Computed values

Crystal	Symmetry	Theory	Remark	net magnetization [Bohr magnetons per atom]
NaLiMoO4	Imma	r2SCAN	-	0.00
CaCdGe₂N₄	I4̄	HSE06	-	0.00
BaGa₂Te₄	Cccm	r2SCAN	-	0.00
ZnScGaO₄	R3m	r2SCAN+rVV10	-	0.00
KSrP	P4/nmm	r2SCAN+rVV10	-	0.00
LiPbLaCl₆	P3	r2SCAN+rVV10	-	0.00
MgPdAs	Pnma	r2SCAN	-	0.00
Rh₄GeP	P4/mmm	r2SCAN	-	0.00
LiMgCl₃	R3̄	r2SCAN+rVV10	-	0.00
YbGaAl	P6₃mc	BEEF-vdW	-	0.00
tetraphosphorus nonaoxide (P₄O₉)	Pm	r2SCAN	-	0.00
TiWSb₂O₈	P1	r2SCAN+rVV10	-	0.00
NaLa₂O₂(PO₄)	C2	r2SCAN+rVV10	-	0.00
Hg₂PdF₄	Immm	optB86b-vdW	-	0.00
O3-type NaCrS2	R-3m	r2SCAN	the magnetic order is undecided	0.75
Au3TeI	P21/m	r2SCAN+rVV10	-	0.00
Pt₂B	P6₃/mmc	r2SCAN	-	0.00
Ti2In5	P4/mbm	r2SCAN	-	0.00
Sn2SeCl2	P-3m1	r2SCAN+rVV10	-	0.00
hexagonal lithium cadmium borate	-	HSE06	-	0.00
MnZrN₂	P2/c	r2SCAN	-	0.00
CuGa₂S₃Br	Cm	r2SCAN	-	0.00
LiCo2O4	P2/m	HSE06	-	0.00
BaCaAc₂Te₄	R3̄m	r2SCAN+rVV10	-	0.00
Ba₄SnW₂O₁₂	R3̄m	PBEsol	-	0.00
CaRh₂P₂	I4/mmm	r2SCAN	-	0.00
TlAs	P3̄m1	r2SCAN	-	0.00
ThRhP	P6₃/mmc	r2SCAN	-	0.00
cubic Laves phase LaRu₂	-	r2SCAN+rVV10	the magnetic order is undecided	0.10
ReCo₂Al₃Ge₂	P1̄	r2SCAN	-	0.10
Bi2Se3	Cm	r2SCAN+rVV10	-	0.00
LiSrH₂I	P4/nmm	r2SCAN	-	0.00